DFT results

According to r²SCAN+rVV10, TlSn2Br5 (I4/mcm) has a cell volume per atom of 30.6 Å3/atom.